| crystal | theory | remark | result |
|---|---|---|---|
| P21 HfZrO4(001) [ferroelectric hafnia (100)] on Fm-3m BaS(100) | r2SCAN+rVV10 | - | work of separation 0.906 J/m²; shortest distance across 2.42 Å; interface dipole 1.88 eV |
| monoclinic LaTaO₄(001)/rhombohedral MoS₂(0001) interface | r2SCAN+rVV10 | - | work of separation 0.377 J/m²; shortest distance across 2.92 Å; interface dipole -0.137 eV |
| cubic TmMg(100)/monoclinic NbTe₂(201̄) interface | r2SCAN+rVV10 | - | work of separation 2.02 J/m²; shortest distance across 2.88 Å; contact potential -1.95 eV |
| tetragonal Sn(110)/cubic VN(100) interface | r2SCAN+rVV10 | - | work of separation 0.952 J/m²; shortest distance across 2.62 Å; contact potential 0.811 eV |
| rhombohedral MgTiO₃(101̄4)/tetragonal CuBSe₂(110) interface | r2SCAN+rVV10 | - | work of separation 0.876 J/m²; shortest distance across 1.35 Å; interface dipole -0.388 eV |
| rhombohedral Y₂C(0001)/cubic HfRu(110) interface | r2SCAN+rVV10 | - | work of separation 2.90 J/m²; shortest distance across 2.88 Å; contact potential -0.566 eV |
| triclinic Ca₂V₂O₇(100)/tetragonal BaS₃(001) interface | r2SCAN+rVV10 | - | work of separation 0.482 J/m²; shortest distance across 2.76 Å; interface dipole -2.01 eV |
| F-43m GaP(110) on P4/nmm SrTiN2(001), fit 2 | r2SCAN+rVV10 | - | work of separation 0.422 J/m²; shortest distance across 3.20 Å; interface dipole 1.21 eV |
| tetragonal ZnSnP₂(110)/cubic KCl(110) interface | r2SCAN+rVV10 | - | work of separation 0.334 J/m²; shortest distance across 2.54 Å; interface dipole 1.31 eV |
| cubic BeTe(110)/orthorhombic PrScO₃(100) interface | r2SCAN+rVV10 | - | work of separation 1.74 J/m²; shortest distance across 1.54 Å; interface dipole 1.39 eV |
| tetragonal Sn(100)/cubic K₂Te(111) interface | r2SCAN+rVV10 | this method failed a lab check: work of separation | work of separation 0.433 J/m² |
| cubic PbTe(110)/monoclinic LaTaO₄(100) interface | r2SCAN+rVV10 | - | work of separation 0.508 J/m²; shortest distance across 2.43 Å; interface dipole 0.690 eV |
| tetragonal WB(001)/rhombohedral NiBr₂(0001) interface | r2SCAN+rVV10 | this method failed a lab check: work of separation | work of separation 0.544 J/m² |
| Pm-3m Ti3AlN(100) on I4/mmm Pt2Si(112) | r2SCAN+rVV10 | - | work of separation 3.55 J/m²; shortest distance across 2.43 Å; contact potential -1.20 eV |
| cubic TiPtSn(110)/cubic InAs(110) interface | r2SCAN+rVV10 | - | work of separation 2.22 J/m²; shortest distance across 2.63 Å; interface dipole 0.437 eV |
| cubic TaN(100)/tetragonal V₃B₂(110) interface | r2SCAN+rVV10 | - | work of separation 4.18 J/m²; shortest distance across 2.17 Å; contact potential -1.90 eV |
| Cmc21 ZrGeTe4(010) on Fm-3m Li3Sb(110) | r2SCAN+rVV10 | - | work of separation 0.485 J/m²; shortest distance across 2.57 Å; interface dipole 0.0979 eV |
| Fm-3m Co2MnSn(100) on Fm-3m GdSb(100) | r2SCAN+rVV10 | - | work of separation 3.42 J/m²; shortest distance across 2.63 Å; contact potential 0.218 eV |
| hexagonal YCo₅(112̄1)/W(100) (Im3̄m) interface | r2SCAN+rVV10 | - | work of separation 5.23 J/m²; shortest distance across 2.34 Å; contact potential -0.421 eV |
| cubic Au(110)/hexagonal CaIn₂P₂(101̄0) interface | r2SCAN+rVV10 | this method failed a lab check: work of separation | work of separation 1.23 J/m² |
| tetragonal In(101)/hexagonal Tm(101̄0) interface, fit 2 | r2SCAN+rVV10 | - | work of separation 2.30 J/m²; shortest distance across 3.07 Å; contact potential 0.386 eV |
| cubic LaRh₂(111)/hexagonal C(0001) interface | r2SCAN+rVV10 | - | work of separation 1.28 J/m²; shortest distance across 2.15 Å; contact potential -1.23 eV |
| cubic OsSi(100)/tetragonal HgCdTe₂(001) [zincblende (100)] interface | r2SCAN+rVV10 | - | work of separation 1.47 J/m²; shortest distance across 2.65 Å; interface dipole 0.301 eV |
| Mo(110) on MoN(10−11) (δ-MoN structure) | r2SCAN+rVV10 | - | work of separation 4.90 J/m²; work of adhesion (at most twice the metal's surface energy) 4.90 J/m²; contact angle 63.1 degrees; spacing 1.71 Å |